Calculated properties

When a neutral N vacancy defect in Hf4C3N (Pm-3m, #221) (32-atom simulation cell) is calculated with SCAN, the density of states within about 0.4 eV of the Fermi level is 0.198 states/eV per atom. We ran LDA on MoSTe (Pm) and found that its density of states within about 0.4 eV of the Fermi level is 0.377 states/eV per atom. When Rh3Ti (Pm-3m, #221) is calculated with PBE, the density of states within about 0.4 eV of the Fermi level is 0.844 states/eV per atom. When Pt2SSe2Te (P3m1, #156) is calculated with r2SCAN, the density of states within about 0.4 eV of the Fermi level is 0.254 states/eV per atom. We ran LAK on a neutral Ru vacancy defect in NbRuO4 (Cmmm, #65) (24-atom simulation cell) and found that its density of states within about 0.4 eV of the Fermi level is 0.543 states/eV per atom. We ran LDA on a neutral N interstitial in TiCuAl4 (I-4m2) (24-atom cell) and found that its density of states within about 0.4 eV of the Fermi level is 0.425 states/eV per atom. When As replacing N (next to 3 Hf and 3 Zr) in TiZrHfN3 (P3m1, #156) (on 1 of 12 sublattice sites) is calculated with PBE, the density of states within about 0.4 eV of the Fermi level is 0.381 states/eV per atom. When TiSi (Cmmm, #65) (with +1.2% equibiaxial strain applied parallel to (100)) is calculated with PBE, the density of states within about 0.4 eV of the Fermi level is 0.604 states/eV per atom. When Pb replacing In in InSbTe3 (P-1, #2) (on 1 of 6 sublattice sites) is calculated with PBE+D3(BJ) (remark: doubtful), the density of states within about 0.4 eV of the Fermi level is 0.302 states/eV per atom. When As replacing Si (5-fold site) in AuSrSi3 (I4mm, #107) (on 1 of 15 sublattice sites) is calculated with r2SCAN+D3(BJ), the density of states within about 0.4 eV of the Fermi level is 0.247 states/eV per atom. We ran r2SCAN+rVV10 on CuAuNi2Fe2 (Pm, #6) and found that its density of states within about 0.4 eV of the Fermi level is 0.778 states/eV per atom, its spin polarisation near the Fermi level is -62.07 % and its largest spin moment on one atom is 3.049 μB. When Se replacing N in θ-TaN (P-6m2, #187) (on 1 of 18 sublattice sites) is calculated with PBE, the density of states within about 0.4 eV of the Fermi level is 0.085 states/eV per atom. When a neutral C vacancy defect in ZrHfCN (R3m, #160) (28-atom simulation cell) is calculated with PBEsol, the density of states within about 0.4 eV of the Fermi level is 0.260 states/eV per atom. We ran r2SCAN on Sr2Pd4As2BiP (P4mm) and found that its density of states within about 0.4 eV of the Fermi level is 0.434 states/eV per atom. When Ag replacing Pt (site 3 of 3) in In2Pt8As (P4/mmm, #123) (x_Ag = 6.25%) is calculated with rVV10, the density of states within about 0.4 eV of the Fermi level is 0.373 states/eV per atom. When Al6NbTa (Cmmm, #65) is calculated with AM05, the density of states within about 0.4 eV of the Fermi level is 0.170 states/eV per atom.